## ordered In0.5Al0.5As0.5Sb0.5 (P3m1), neutral indium-on-arsenic antisite defect (InAs) (next to 1 Al and 3 In), 32-atom cell, μi = μi(pure element)
PET-MAD-S 1.6 (machine-learned potential) results
formation enthalpy: 2.58 eV

## Ca2Mg3Y (P4/mmm), (110)-oriented surface, slab thickness = 8.1 Å
GGA-PBEsol results
E_surf: 0.77 J/m^2

## I2La2Sn (P-3m1), neutral argon interstitial defect (Ar_{i}), 35-atom host supercell
PBE0 results
calculated widest band gap in the vicinity of the Fermi level: 1.242 eV
calculated energy of the lowest unoccupied state relative to the highest occupied state: 1.242 eV

## GdO2Rb (R-3m)
MS1 results
magnetic moment per atom: 1.75 μB per atom

## Bi2PdSn3Sr3 (P31m), neutral strontium-site vacancy (VSr), 27-atom cell, μi = μi(pure element)
r²SCAN results
remark: doubtful
formation enthalpy: 2.57 eV

## AuGaZr, (11-20)-cut slab, approximately 9 Å thick, with Cu on the outermost Au sites
GGA-PBEsol results
mean distance to the closest neighbouring atom: 2.560 Å
thickness t measured between outermost atomic centres: 6.675 Å
separation between a replacement atom and the closest atom in the rest of the thin film: 2.386 Å

## AlPd4 (P213), nickel at the palladium position (NiPd) (site 1 of 2), Ni doping level: 3.12%
r2SCAN+rVV10 results
N(E) within ~0.4 eV of EF: 0.646 states/eV per atom

## Mg4In3 (P63/m)
HSE results
calculated energy band gap: 0.00 eV

## hexagonal GaO3Y (P63cm), tellurium at the gallium position (TeGa), site fraction 1/6
GGA-PBEsol results
a: 6.103 Å
length of lattice vector c: 11.72 Å
average distance from the dopant site to its 5 nearest neighbors: 2.242 Å
change in average atomic volume: 3.675 %

## ordered Ga0.5Al0.5P0.5As0.5 (P3m1), (11-20)-oriented surface, slab thickness = 5.9 Å
GGA-PBEsol results
ionization potential (IP): 5.51 eV

## Mg2Y3 (P4/mmm), (101) surface, 10.9 Å film
BEEF-vdW results
N(E) within ~0.2 eV of EF: 1.423 states/eV per atom

## BaSrZrMnO6 (F-43m)
MACE-MPA-0 (machine-learned potential) results
remark: not the ground state
Hill-averaged shear modulus GH: 81.38 GPa
VRH Young's modulus: 204.7 GPa
maximum zone-centre vibrational frequency of the computational cell: 681.6 cm^-1
mixing enthalpy with respect to Fm-3m Sr2ZrMnO6 and Fm-3m Ba2ZrMnO6: 5.797 meV per atom
Voigt-Reuss-Hill Poisson ratio ν_VRH: 0.258
vL (polycrystal): 6.551 km s⁻¹